Computed values

## K2MgSn (Cmcm)
DFT (r2SCAN) results
ρ: 2.46 g/cm3
energy relative to competing phases: 8 meV/atom
E_coh per atom: 1.90 eV atom⁻¹

## changchengite (IrBiS)
r2SCAN+rVV10 results
ρ: 12.30 g/cm3
energy relative to competing phases: -44 meV/atom
E_coh per atom: 4.77 eV atom⁻¹
measured: density = 12.41 g/cm³ (pyrite type, 298 K, ordered, X-ray density)

## SnHf2CaS6 (No. 11)
r2SCAN+rVV10 results
ρ: 5.25 g/cm3
energy relative to competing phases: 38 meV/atom
E_coh per atom: 5.41 eV atom⁻¹

## NiIrP (P4/nmm)
DFT (r2SCAN) results
ρ: 11.86 g/cm3
energy relative to competing phases: 26 meV/atom
E_coh per atom: 5.55 eV atom⁻¹
density of states at the Fermi level: 0.35 per eV per atom

## Hf11Rb4Te24 (No. 162)
r2SCAN+rVV10 results
ρ: 5.84 g/cm3
E_coh per atom: 4.52 eV atom⁻¹

## Hf4B2Te (No. 194)
DFT (r2SCAN) results
ρ: 11.14 g/cm3
E_coh per atom: 6.33 eV atom⁻¹
density of states at the Fermi level: 0.404 per eV per atom

## Mg7CaSi8As16 (No. 1)
DFT (r2SCAN) results
ρ: 3.56 g/cm3
E_coh per atom: 3.48 eV atom⁻¹

## ordered Cs0.25K0.75MgF3 (No. 63)
DFT (r2SCAN) results
ρ: 3.54 g/cm3
energy relative to competing phases: 17 meV/atom
E_coh per atom: 4.57 eV atom⁻¹

## Sr4Sb6O19 (No. 141)
DFT (r2SCAN) results
ρ: 5.43 g/cm3
energy relative to competing phases: 71 meV/atom
E_coh per atom: 4.74 eV atom⁻¹

## Al2Ti2HfN2 (No. 164)
DFT (r2SCAN) results
ρ: 6.34 g/cm3
energy relative to competing phases: 176 meV/atom
E_coh per atom: 5.81 eV atom⁻¹
density of states at the Fermi level: 0.52 per eV per atom

## CuSbN2F6 (Pnma)
r2SCAN+rVV10 results
ρ: 3.64 g/cm3
energy relative to competing phases: 34 meV/atom
E_coh per atom: 3.97 eV atom⁻¹

## Ti3Al3Nd5O18 (No. 12)
hybrid DFT (HSE06) results
ρ: 6.24 g/cm3
energy relative to competing phases: 26 meV/atom